Relaxed structures from a DFT study of interstitial O near the interface of SiO2 on Si0.75Ge0.25(001) strained to Si

They can include metastable forms and reference structures, such as a clean host or a free molecule. Learned potentials proposed many of the starting structures, and made any amorphous part.

A periodic cell (Ge40H12O139Si226), relaxed in HSE06:
417
Lattice="10.8886 10.8886 0 -10.8886 10.8886 0 0.5327 0.1803 30.2467" pbc="T T T"
O -8.062 8.186 0.169
O 2.823 8.179 0.196
O -2.561 2.701 0.286
O -2.548 13.574 0.289
Si 1.667 7.084 0.635
Si -6.944 9.306 0.647
Si 1.669 17.976 0.589
Si 3.95 9.295 0.662
Si -9.6 12.147 0.718
Si 1.281 12.061 0.7
Si -6.482 15.013 0.656
Si 4.399 15.035 0.66
Si -3.449 7.325 0.839
Si -1.75 9.023 0.84
Si -3.63 12.432 0.773
Si 7.247 12.45 0.788
Si -1.446 14.667 0.841
Si -3.425 18.26 0.799
Si -1.741 19.999 0.761
Si -1.444 3.766 0.867
Si 2.827 5.411 1.884
Si 2.823 16.322 1.878
Si -2.566 5.486 2.028
Si -5.315 8.191 1.978
Si 0.106 8.161 2.03
Si 5.592 8.189 1.974
Si -8.064 10.906 1.985
Si 2.835 10.892 2.004
Si -2.57 16.394 1.995
Si 0.097 19.078 1.96
Si -2.591 10.829 2.109
Si 8.294 10.845 2.116
Si 0.08 13.478 2.134
Si -5.206 13.639 2.054
Si 5.668 13.65 2.059
Si 0.065 2.595 2.187
Si 1.513 4.054 3.334
Si -6.69 6.78 3.291
Si 4.21 6.77 3.285
Si -9.418 9.532 3.346
Si -6.675 12.282 3.326
Si 4.212 12.284 3.334
Si 1.513 14.938 3.307
Si -3.902 4.12 3.424
Si -1.184 6.772 3.421
Si -4.031 9.54 3.424
Si 1.479 9.53 3.376
Si 6.861 9.543 3.424
Si -3.896 15.021 3.405
Si -1.184 17.686 3.377
Si -1.256 12.168 3.497
Si 9.62 12.164 3.527
Si -8.023 8.168 4.678
Si -2.589 8.174 4.728
Si 2.878 8.157 4.684
Si -8.007 13.633 4.724
Si 2.876 13.639 4.72
Ge 0.149 16.284 4.748
Si -2.584 19.065 4.719
Si -2.578 2.738 4.798
Ge 0.153 5.383 4.786
Ge 0.126 10.822 4.84
Ge -5.377 10.907 4.792
Ge 5.513 10.907 4.795
Si -2.567 13.633 4.773
Ge -5.349 16.325 4.756
Ge 5.534 16.331 4.757
Ge 0.128 21.697 4.839
Ge 1.54 6.816 6.149
Si -6.731 9.501 6.144
Si 4.163 9.497 6.147
Ge 1.533 17.704 6.135
Si -1.224 4.042 6.191
Ge -3.946 6.831 6.159
Si -1.274 9.476 6.19
Ge -9.369 12.268 6.156
Ge -3.951 12.291 6.173
Ge 1.518 12.277 6.157
Ge 6.93 12.283 6.191
Si -1.22 14.941 6.169
Si -6.693 14.959 6.161
Si 4.191 14.962 6.159
Ge -3.94 17.718 6.151
Si -1.273 20.358 6.192
Si -2.579 5.419 7.526
Si -5.349 8.194 7.533
Si 0.116 8.151 7.532
Si 5.548 8.19 7.532
Si -8.038 10.864 7.539
Si -2.592 10.879 7.548
Si 2.85 10.866 7.535
Si -5.333 13.642 7.549
Si -2.575 16.307 7.519
Si 2.872 16.325 7.547
Si 0.115 19.032 7.532
Si 0.127 2.712 7.566
Si 2.879 5.433 7.554
Si 8.299 10.871 7.553
Si 0.124 13.614 7.558
Si 5.547 13.644 7.552
Si 1.518 4.058 8.894
Si -1.238 6.791 8.877
Si 4.208 6.829 8.91
Si -3.97 9.531 8.892
Si 1.482 9.507 8.882
Si 6.921 9.524 8.896
Si -6.7 12.268 8.866
Si -1.254 12.26 8.912
Si 4.183 12.269 8.867
Si 9.636 12.251 8.918
Si -3.931 14.965 8.894
Si 1.515 14.951 8.893
Si 6.953 14.965 8.896
Si -1.238 17.674 8.878
Si 4.201 17.719 8.908
Si 1.482 20.39 8.882
Si -2.594 8.159 10.217
Si -2.592 19.041 10.221
Ge 0.12 5.406 10.263
Si 2.85 8.196 10.275
Ge -5.359 10.913 10.267
Ge 0.111 10.861 10.283
Ge 5.529 10.912 10.263
Si -8.001 13.62 10.27
Si -2.589 13.632 10.295
Si 2.88 13.622 10.269
Si 8.297 13.629 10.292
Ge -5.305 16.327 10.283
Ge 0.12 16.294 10.269
Ge 5.577 16.329 10.281
Si 2.847 19.083 10.28
Ge 0.112 21.74 10.287
Si -1.29 9.477 11.63
Si 9.6 9.469 11.635
Si -1.234 4.066 11.688
Ge -3.914 6.831 11.691
Ge 1.514 6.79 11.674
Si -6.725 9.569 11.671
Si 4.163 9.572 11.668
Ge -9.353 12.251 11.67
Ge -4 12.307 11.707
Ge 1.531 12.255 11.674
Ge 6.889 12.304 11.704
Si -6.663 14.956 11.68
Si -1.232 14.954 11.696
Si 4.22 14.957 11.676
Ge -3.912 17.715 11.697
Ge 1.511 17.678 11.682
Si 0.148 2.719 13.025
Si 0.046 8.114 12.997
Si -5.339 8.239 12.987
Si 5.549 8.241 12.984
Si -2.658 10.822 12.979
Si 8.23 10.818 12.975
Si 0.148 13.607 13.039
Si 0.044 18.999 13.011
Si -2.553 5.43 13.083
Si 2.918 5.425 13.058
Si -8.028 10.9 13.127
Si 2.859 10.903 13.126
Si -2.551 16.316 13.092
Si 2.917 16.311 13.063
Si -5.358 13.678 13.163
Si 5.528 13.678 13.153
Si -1.279 12.18 14.24
Si 9.613 12.179 14.227
Si 1.422 9.437 14.305
Si 1.421 20.328 14.31
Si 1.552 4.049 14.384
Si 4.262 6.891 14.353
Si -4.011 9.531 14.41
Si 6.876 9.531 14.408
Si 1.557 14.938 14.398
Si 4.263 17.775 14.356
Si -1.248 6.809 14.475
Si 4.175 12.316 14.546
Si -3.911 15.025 14.496
Si 6.973 15.025 14.483
Si -1.25 17.692 14.492
Si -6.715 12.311 14.551
Si 0.012 10.76 15.577
Si 10.898 10.767 15.576
Si 2.808 8.163 15.688
Si -2.51 13.539 15.689
Si 8.376 13.54 15.665
Si 2.807 19.047 15.687
Ge 0.205 5.418 15.777
Ge -5.119 5.748 15.828
Ge 5.772 5.761 15.826
Si -2.623 8.225 15.785
Si 8.256 8.226 15.793
Ge 0.205 16.3 15.796
Si 3.007 2.973 15.931
Ge -5.309 10.921 15.889
Ge 5.58 10.927 15.882
Si 3.02 13.863 15.942
O 1.058 0.902 16.304
O 1.074 11.783 16.29
Si -0.824 3.638 16.94
Si 4.202 4.61 17.049
Si -0.805 14.508 16.961
Si 1.812 6.575 17.094
Si -6.93 9.614 17.075
Si 3.954 9.632 17.07
Si -1.475 9.761 17.074
Si 9.406 9.771 17.068
Si -3.59 12.057 17.137
Si 7.298 12.069 17.123
Si 4.206 15.5 17.076
Si 1.812 17.468 17.103
Si 0.793 2.035 17.432
O 2.302 2.643 17.432
Si 0.813 12.899 17.435
O 2.32 13.513 17.44
Ge -3.95 7.187 17.48
Ge 6.92 7.207 17.496
O 3.022 5.606 17.621
O -2.519 10.912 17.626
O 8.364 10.922 17.621
O 3.023 16.501 17.634
H -7.862 10.54 17.773
H 3.017 10.562 17.756
H -1.281 4.021 18.287
O -5.864 14.867 18.301
H -1.231 14.886 18.319
O 5.02 14.891 18.346
O 1.093 7.215 18.403
O -0.896 8.967 18.387
O -4.078 12.919 18.434
O 6.815 12.941 18.412
O 1.1 18.126 18.408
O -0.895 19.875 18.382
Si -5.544 8.58 18.592
Si 5.314 8.596 18.606
O 0.278 1.275 18.762
O 0.319 12.115 18.759
Si -0.254 7.684 19.146
Si -4.555 14.329 19.065
Si 6.321 14.317 19.101
O -3.325 15.392 19.076
Si -0.254 18.593 19.142
O -3.35 4.505 19.17
O -1.3 6.435 19.189
O -1.295 17.34 19.169
Si -2.883 6.059 19.37
O -4.955 9.888 19.409
Si -2.871 16.938 19.352
O 5.906 9.882 19.455
O 4.711 7.573 19.744
O -6.103 7.564 19.76
Si 0.045 12.145 20.346
Si 0.047 1.284 20.354
O 0.178 8.161 20.628
O 5.849 13.989 20.592
O -5.018 14.102 20.579
O 0.158 19.075 20.627
O -1.542 12.09 20.713
O 9.361 12.117 20.773
O 0.714 2.639 20.888
O -3.165 6.414 20.94
Si -5.258 10.473 20.891
O -10.155 10.818 20.929
O -6.202 11.775 20.924
O 0.694 13.512 20.877
O -3.131 17.202 20.944
Si 5.66 10.412 20.97
O 0.711 10.797 20.964
O 4.676 11.682 21.082
O -7.595 13.931 21.258
O 3.277 13.863 21.265
Si 4.559 7.681 21.356
Si -6.328 7.756 21.357
Si -6.13 13.309 21.431
O -3.846 10.899 21.521
O 7.084 10.867 21.547
Si 4.738 13.247 21.487
Si 0.051 9.453 21.588
O 1.617 15.869 21.632
Si 0.094 20.373 21.587
O 1.59 4.998 21.66
O 3.042 7.293 21.741
O -6.04 9.312 21.713
O 3.057 18.17 21.692
Si 1.808 3.382 21.801
O 4.968 9.192 21.79
O -1.534 9.715 21.808
Si -2.294 11.141 21.804
Si 1.794 14.248 21.79
O 9.418 9.766 21.904
Si 8.618 11.169 21.869
O 5.515 6.648 22.132
O -5.326 6.869 22.249
Si -3.854 6.236 22.398
Si -3.862 17.046 22.385
Si 2.356 16.986 22.535
Si 2.339 6.101 22.573
O -3.969 4.683 22.829
O -5.592 13.44 22.949
O -3.853 15.521 22.947
O 0.771 9.179 22.996
O 5.256 13.47 23.006
O 0.885 20.09 22.957
O 1.544 2.832 23.292
O -2.161 11.818 23.251
O 8.688 11.864 23.314
O 1.51 13.723 23.284
O 3.498 16.176 23.345
O 3.481 5.267 23.358
O -3.208 18.026 23.499
O -3.072 7.022 23.578
O 1.379 17.619 23.645
O 1.348 6.725 23.677
Si -4.632 14.398 23.836
Si 6.205 14.505 23.815
H 1.96 3.255 24.046
H 1.94 14.138 24.037
Si 0.707 19 24.131
Si 0.704 8.109 24.198
O -0.84 18.686 24.347
O -0.811 7.818 24.602
O 7.315 13.674 24.628
Si -2.787 12.062 24.707
Si 8.048 12.245 24.735
O -3.632 13.44 24.661
Si -2.34 18.428 24.799
Si 3.946 5.11 24.884
O -5.563 15.177 24.904
O 5.315 15.289 24.914
Si 3.886 16.024 24.894
Si -2.263 7.264 24.958
O -3.733 10.801 25.134
O 6.948 11.13 25.194
O 4.167 6.565 25.529
O 1.482 8.686 25.471
O 2.703 15.092 25.517
O 1.343 19.545 25.493
O 2.735 4.264 25.562
O 8.057 8.853 25.598
O 3.992 17.464 25.601
O -1.522 12.2 25.704
O -2.137 5.856 25.761
O 9.287 12.381 25.764
O -2.947 8.388 25.908
O 5.51 8.842 25.917
O -2.407 17.214 25.852
O -5.466 8.819 25.957
Si -4.031 9.566 26.148
Si 6.832 9.779 26.086
H -8.088 10.636 26.088
H 2.818 10.639 26.321
O 0.756 2.716 26.403
O 0.788 13.448 26.371
O -1.639 14.941 26.519
Si 4.65 7.65 26.621
Si -6.376 7.672 26.671
Si 2.214 9.367 26.736
Si -8.77 9.467 26.656
Si 1.987 14.439 26.815
Si -0.741 2.27 26.882
Si 2.028 3.603 26.856
Si -0.625 12.824 26.875
O -1.526 3.65 27.236
Si -1.917 5.227 27.237
Si -1.993 16.417 27.166
O 3.35 8.338 27.271
O -7.666 8.436 27.283
O -3.994 10.206 27.642
O 6.882 10.266 27.634
O -7.756 13.56 27.57
O 3.1 13.567 27.582
O -1.473 14.027 27.633
O 5.497 6.846 27.745
O -5.546 15.054 27.685
O 5.295 15.057 27.688
O 1.493 15.652 27.744
O 1.605 4.8 27.84
O -5.526 6.848 27.787
O 1.058 20.862 27.769
O 1.174 9.623 27.944
O -0.72 17.057 27.941
O -3.298 5.408 28.049
O -0.713 6.059 27.96
O -0.395 11.72 28.01
O -5.538 12.352 28.017
O 10.337 12.097 28.098
O 5.31 12.371 28.065
O -3.242 16.283 28.163
Si -6.314 13.743 28.268
Si 4.528 13.76 28.294
Si 6.015 16.36 28.348
Si -4.835 16.35 28.37
Si -4.74 11.134 28.736
Si 0.567 5.548 28.819
Si 11.003 10.786 28.798
Si 6.129 11.155 28.757
Si 0.546 16.454 28.767
Si 0.201 10.499 28.875
O 9.903 9.768 29.429
O -0.963 9.56 29.485
O 1.439 17.598 29.484
O 1.387 6.725 29.556
H -3.163 7.284 29.644
O -5.771 10.2 29.565
O 5.119 10.189 29.575
H -3.192 18.226 29.614
O -3.656 11.822 29.707
O 7.214 11.839 29.727
O -6.498 14.057 29.846
O 0.005 4.477 29.878
H 2.341 13.09 29.877
O 4.322 14.095 29.866
O -0.023 15.428 29.859
H 2.38 2.38 29.995
O -5.137 16.285 29.965
O 5.779 16.269 29.956
O -9.936 11.246 30.096
O 0.945 11.073 30.185

A periodic cell (Ge40H12O139Si226, charge -1, net moment 1 μB), relaxed in HSE06:
417
Lattice="10.8886 10.8886 0 -10.8886 10.8886 0 0.5327 0.1803 30.2467" pbc="T T T"
O -8.072 8.211 0.185
O 2.851 8.199 0.181
O -2.545 2.711 0.294
O -2.547 13.603 0.265
Si 1.692 7.108 0.615
Si -6.937 9.322 0.64
Si 3.969 9.322 0.645
Si -6.423 15.033 0.597
Si 1.643 18.02 0.622
Si -1.702 9.118 0.749
Si -9.58 12.174 0.718
Si 1.295 12.164 0.665
Si 4.457 15.004 0.659
Si -3.405 7.393 0.794
Si -3.614 12.448 0.758
Si 7.28 12.445 0.803
Si -1.428 14.671 0.836
Si -3.402 18.27 0.792
Si -1.716 20.008 0.786
Si -1.435 3.792 0.859
Si 2.874 5.431 1.842
Si 2.831 16.311 1.831
Si -2.557 5.529 1.997
Si -5.291 8.209 1.955
Si 0.12 8.207 1.98
Si 5.612 8.212 1.961
Si -8.049 10.927 1.986
Si 2.828 10.929 1.961
Si -5.189 13.657 2.036
Si -2.545 16.41 1.989
Si 0.113 19.115 2.019
Si -2.567 10.854 2.098
Si 8.328 10.857 2.139
Si 5.705 13.648 2.086
Si 0.083 2.626 2.18
Si 0.077 13.491 2.156
Si 1.547 4.083 3.307
Si -6.678 6.781 3.254
Si 4.232 6.79 3.269
Si 1.494 9.556 3.346
Si -6.658 12.305 3.317
Si 4.216 12.289 3.325
Si 1.523 14.957 3.299
Si -3.873 4.151 3.418
Si -1.168 6.813 3.383
Si -9.396 9.57 3.373
Si -4.013 9.559 3.404
Si 6.877 9.556 3.426
Si -3.88 15.036 3.394
Si -1.177 17.699 3.393
Si -1.25 12.179 3.51
Si 9.651 12.191 3.534
Si -8 8.174 4.665
Si -2.577 8.193 4.712
Si 2.889 8.178 4.662
Si -7.993 13.655 4.715
Si 2.885 13.652 4.71
Ge -5.334 16.34 4.745
Ge 5.541 16.346 4.743
Si -2.577 19.077 4.728
Si -2.556 2.765 4.795
Ge 0.171 5.415 4.75
Ge 0.14 10.827 4.833
Ge -5.361 10.922 4.778
Ge 5.518 10.917 4.789
Si -2.562 13.647 4.775
Ge 0.164 16.295 4.752
Ge 0.147 21.728 4.86
Ge -3.935 6.845 6.144
Ge 1.551 6.836 6.132
Si -6.712 9.511 6.133
Si 4.17 9.507 6.141
Si 4.201 14.973 6.149
Ge 1.548 17.719 6.13
Si -1.199 4.071 6.176
Si -1.263 9.486 6.184
Ge -9.349 12.298 6.165
Ge -3.944 12.302 6.173
Ge 1.528 12.287 6.151
Ge 6.941 12.302 6.176
Si -6.68 14.976 6.154
Si -1.21 14.952 6.169
Ge -3.934 17.729 6.155
Si -1.262 20.376 6.194
Si -2.568 5.433 7.516
Si 2.884 5.449 7.543
Si -5.335 8.204 7.527
Si 0.124 8.159 7.526
Si 5.55 8.2 7.532
Si -8.023 10.874 7.533
Si -2.583 10.887 7.543
Si 2.857 10.875 7.53
Si 8.303 10.888 7.548
Si -5.329 13.652 7.546
Si 5.556 13.654 7.544
Si -2.567 16.315 7.519
Si 2.882 16.334 7.542
Si 0.126 19.045 7.528
Si 0.138 2.738 7.566
Si 0.132 13.619 7.556
Si 1.527 4.077 8.896
Si -1.231 6.8 8.875
Si 4.208 6.839 8.909
Si -3.959 9.538 8.891
Si 1.487 9.514 8.879
Si 6.926 9.537 8.893
Si -6.691 12.277 8.867
Si -1.247 12.265 8.911
Si 4.192 12.278 8.862
Si 9.641 12.268 8.912
Si -3.926 14.971 8.893
Si 1.523 14.959 8.888
Si 6.963 14.975 8.888
Si -1.23 17.685 8.875
Si 4.211 17.728 8.903
Si 1.492 20.402 8.877
Si -2.588 8.163 10.22
Si -2.589 19.05 10.217
Ge 0.123 5.416 10.268
Si 2.848 8.202 10.277
Ge -5.351 10.917 10.266
Ge 0.113 10.862 10.283
Ge 5.531 10.919 10.263
Si -8 13.628 10.268
Si -2.587 13.633 10.293
Si 2.887 13.627 10.266
Si 8.299 13.637 10.292
Ge -5.306 16.331 10.279
Ge 0.124 16.299 10.264
Ge 5.584 16.333 10.277
Si 2.852 19.088 10.275
Ge 0.116 21.752 10.279
Si -1.285 9.478 11.636
Si 9.604 9.479 11.629
Si -1.232 4.071 11.69
Ge -3.911 6.833 11.692
Ge 1.512 6.801 11.685
Si -6.723 9.574 11.668
Si 4.163 9.577 11.668
Ge -9.353 12.258 11.67
Ge -3.993 12.306 11.712
Ge 1.535 12.258 11.669
Ge 6.889 12.309 11.709
Si -6.664 14.961 11.679
Si -1.231 14.957 11.69
Si 4.225 14.961 11.676
Ge -3.912 17.721 11.691
Ge 1.515 17.682 11.678
Si 0.145 2.72 13.03
Si 0.044 8.121 13.017
Si -5.342 8.238 12.986
Si 5.545 8.24 12.982
Si -2.653 10.819 12.988
Si 8.231 10.819 12.977
Si 0.147 13.607 13.03
Si 0.045 19.003 13.004
Si -2.555 5.429 13.087
Si 2.916 5.426 13.062
Si -8.03 10.902 13.125
Si 2.857 10.905 13.128
Si -2.555 16.317 13.085
Si 2.917 16.312 13.063
Si -5.362 13.676 13.159
Si 5.523 13.679 13.162
Si -1.269 12.179 14.244
Si 9.611 12.179 14.236
Si 1.421 9.449 14.323
Si 1.423 20.326 14.31
Si 1.55 4.05 14.39
Si 4.256 6.894 14.358
Si -4.016 9.524 14.413
Si 6.875 9.525 14.406
Si 1.551 14.933 14.39
Si 4.259 17.776 14.36
Si -1.255 6.805 14.487
Si -3.918 15.024 14.487
Si 6.972 15.025 14.491
Si -1.254 17.695 14.479
Si -6.718 12.309 14.551
Si 4.164 12.313 14.557
Si -0.001 10.756 15.602
Si 10.894 10.756 15.577
Si 2.804 8.164 15.702
Si -2.52 13.535 15.674
Si 8.372 13.537 15.678
Si 2.804 19.048 15.697
Ge 0.2 5.413 15.788
Ge -5.131 5.742 15.834
Ge 5.764 5.752 15.823
Si -2.652 8.202 15.799
Si 8.247 8.211 15.793
Ge 0.198 16.3 15.778
Si 3.002 2.968 15.936
Ge -5.317 10.913 15.889
Ge 5.576 10.916 15.878
Si 2.987 13.851 15.954
O 1.058 0.884 16.311
O 1.027 11.754 16.391
Si -0.833 14.524 16.948
Si -0.818 3.623 16.951
Si 4.193 4.608 17.053
Si 1.8 6.576 17.109
Si -6.931 9.612 17.093
Si 3.965 9.621 17.085
Si -1.501 9.74 17.072
Si 9.4 9.752 17.066
Si -3.597 12.051 17.125
Si 7.29 12.051 17.122
Si 4.188 15.486 17.067
Si 1.799 17.458 17.098
Si 0.794 2.014 17.442
O 2.301 2.628 17.435
Ge -3.977 7.173 17.509
Ge 6.921 7.175 17.5
Si 0.766 12.919 17.487
O 2.277 13.527 17.452
O 3.014 5.606 17.625
O -2.532 10.904 17.621
O 8.362 10.908 17.614
O 3.011 16.493 17.626
H -7.868 10.546 17.772
H 3.033 10.557 17.77
H -1.258 4.005 18.303
O -5.869 14.874 18.304
H -1.293 14.933 18.285
O 5.007 14.864 18.324
O 1.079 7.21 18.42
O -0.914 8.952 18.383
O -4.085 12.917 18.414
O 6.785 12.903 18.414
O 1.071 18.094 18.403
O -0.912 19.849 18.378
Si -5.57 8.566 18.632
Si 5.327 8.57 18.615
O 0.285 1.248 18.77
O 0.236 12.217 18.84
O -3.35 4.465 19.111
Si -4.584 14.3 19.085
Si 6.305 14.293 19.086
O -1.318 6.416 19.176
Si -0.28 7.672 19.155
O -3.36 15.368 19.154
O -1.321 17.324 19.202
Si -0.273 18.57 19.15
Si -2.892 6.011 19.377
Si -2.897 16.919 19.389
O 5.943 9.844 19.462
O -4.975 9.852 19.474
O 4.712 7.552 19.749
O -6.155 7.534 19.767
Si -0.008 1.261 20.356
Si -0.028 12.161 20.432
O 0.118 8.147 20.643
O -5.098 13.991 20.563
O 5.837 14.008 20.584
O 0.164 19.064 20.62
O 9.295 12.06 20.719
O -1.606 12.099 20.838
O 0.588 2.643 20.904
O -3.152 6.281 20.962
Si -5.298 10.417 20.966
Si 5.633 10.409 20.955
O -10.202 10.812 20.963
O 0.641 10.776 20.955
O -6.292 11.686 20.981
O 4.66 11.689 20.979
O 0.633 13.486 21.035
O -3.179 17.226 20.965
O 3.179 2.979 21.124
O 3.258 13.865 21.212
Si -6.352 7.668 21.379
Si 4.519 7.689 21.359
Si -6.256 13.248 21.402
Si 4.713 13.238 21.45
O 1.552 4.994 21.612
Si -0.01 9.443 21.605
O -3.906 10.899 21.599
O 7.032 10.86 21.596
Si 0.056 20.347 21.597
O 2.994 7.294 21.707
O 3.035 18.083 21.72
Si 1.74 3.376 21.756
O -6.04 9.215 21.768
O 4.89 9.216 21.765
O -1.592 9.698 21.843
O 1.567 15.792 21.775
O 9.364 9.711 21.856
Si -2.353 11.127 21.921
Si 8.586 11.127 21.853
Si 1.816 14.176 21.892
O -5.337 6.737 22.205
O 5.485 6.699 22.175
Si -3.867 6.118 22.416
Si -3.915 17.011 22.402
Si 2.272 6.109 22.537
Si 2.346 16.925 22.623
O -3.979 15.451 22.836
O -3.955 4.576 22.903
O -5.826 13.48 22.936
O 0.732 9.184 23.002
O 5.233 13.393 22.969
O 0.82 20.059 22.977
O 1.541 2.843 23.263
O 3.415 5.299 23.338
O 8.748 11.83 23.287
O -2.225 11.733 23.397
O 1.861 13.595 23.376
O 3.515 16.143 23.402
O 1.257 6.72 23.623
O -3.103 6.96 23.565
O -3.222 17.858 23.59
O 1.384 17.613 23.711
Si -4.781 14.39 23.777
Si 6.176 14.374 23.845
H 1.089 13.324 23.909
H 1.969 3.278 24.004
Si 0.651 8.105 24.198
Si 0.661 18.976 24.166
O -0.887 18.655 24.372
O -0.87 7.837 24.597
O -3.824 13.396 24.571
Si 8.11 12.111 24.736
O 7.223 13.453 24.655
Si -3.013 12.012 24.792
Si 3.884 5.157 24.865
Si -2.315 7.258 24.946
O 5.292 15.149 24.946
O -5.617 15.246 24.865
Si 3.907 15.975 24.949
Si -2.294 18.117 24.896
O -4.018 10.743 25.062
O 0.01 12.768 25.147
O 7.217 10.827 25.191
O 2.69 4.285 25.539
O 4.082 6.6 25.537
O 1.458 8.626 25.473
O 1.28 19.569 25.514
O 4.14 17.441 25.575
O 9.345 12.375 25.743
O 2.717 15.233 25.711
O -2.123 16.73 25.698
O -2.154 5.856 25.76
O -3.045 8.375 25.86
O 8.005 8.388 25.872
O 5.489 8.836 25.965
O -2.06 12.139 26.043
O -5.567 8.826 26.073
Si -4.125 9.553 26.149
Si 6.931 9.561 26.167
H -8.012 10.531 26.156
H 2.871 10.602 26.159
O 0.771 2.717 26.431
Si 4.603 7.653 26.649
Si -0.719 13.023 26.635
Si -6.403 7.61 26.73
Si 2.195 9.412 26.683
Si 2.111 20.291 26.694
Si -0.729 2.271 26.886
Si 2.052 3.602 26.854
O 0.763 13.845 26.946
O -1.62 14.413 26.962
Si 2.138 14.574 27.058
Si -1.831 15.984 27.114
O -1.528 3.65 27.226
Si -1.886 5.239 27.23
O 3.307 8.371 27.294
O 3.13 19.173 27.318
O -7.704 13.561 27.519
O -3.98 10.186 27.641
O 3.271 13.544 27.59
O -5.47 15.027 27.635
O 5.486 6.806 27.723
O 6.987 10.155 27.682
O 5.467 15.026 27.711
O 1.138 9.83 27.826
O -0.539 16.757 27.777
O 1.07 20.865 27.796
O 1.668 4.778 27.878
O -0.642 6.055 27.902
O -5.531 6.819 27.857
O -0.502 11.95 27.911
O -5.512 12.34 28.002
O 5.487 12.333 28.003
O -3.155 16.268 28.032
O -3.22 5.477 28.102
O 10.333 12.099 28.107
O 1.974 15.796 28.129
Si -6.265 13.743 28.226
Si 4.698 13.714 28.277
Si -4.737 16.326 28.296
Si -4.803 5.474 28.39
Si 0.15 10.751 28.725
Si -4.716 11.126 28.722
Si 6.226 11.103 28.75
Si 0.607 5.554 28.805
Si 11.014 10.797 28.812
Si 0.664 16.433 28.816
O -0.936 9.743 29.427
O 1.41 6.743 29.542
O 9.923 9.782 29.459
H -3.153 7.338 29.61
O -5.767 10.207 29.557
O 5.154 10.196 29.56
O 1.247 17.736 29.597
H -3.135 18.219 29.601
O -3.656 11.816 29.72
O 7.28 11.785 29.76
O -6.469 14.082 29.801
O 0.006 4.505 29.868
O 4.519 14.003 29.867
O 0.031 15.396 29.875
O -5.02 16.254 29.906
H 2.418 2.402 29.999
O 0.965 11.281 30.032
H 2.435 13.307 29.992
O 5.846 16.259 29.998
O -9.922 11.278 30.101
